DFT results

## Cu4Al2InBS8 (space group #5)
hybrid DFT (HSE06) results
energy of formation: -0.71 eV/atom

## Zr4Nb4Ni (space group #139)
PET-OMat-S (machine-learned potential) results
energy of formation: 0.11 eV/atom